At the r²SCAN level, Mo2Si in I4/mcm, no. 140 (+3.6% shear strain between [100] and [001]) shows a mean density of states in a window of roughly ±0.2 eV centred on EF of 0.734 states/eV per atom, a strain energy of 8.612 meV/atom and a shear component of the stress tensor of 5.324 GPa.